Computed values

We ran DFT (PBEsol) on KTl2TaO4 (space group Cm) (-1.5% (001) biaxial strain, out-of-plane dimension fixed) and found that its wavenumber of the lowest-lying optical phonon at the Brillouin zone centre (negative if imaginary) is 25.89 cm^-1, its average electronic part of the relative permittivity is 4.317 and its static refractive index n(0) averaged over directions is 2.078. We ran rev-vdW-DF2 on WMoS3Se (space group P3m1) (+3.6% [0001] uniaxial strain) and found that its wavenumber of the lowest-lying optical phonon at the Brillouin zone centre (negative if imaginary) is 20.98 cm^-1. When Ta3AlC2 (space group P63/mmc) (+1.5% [1-100] uniaxial strain) is calculated with DFT (PBEsol), the wavenumber of the lowest-lying optical phonon at the Brillouin zone centre (negative if imaginary) is 49.59 cm^-1. When cobalt distannide (CoSn2) (space group I4/mcm) (-1.2% [100] uniaxial strain) is calculated with HSE06 hybrid DFT, the wavenumber of the lowest-lying optical phonon at the Brillouin zone centre (negative if imaginary) is 101.5 cm^-1.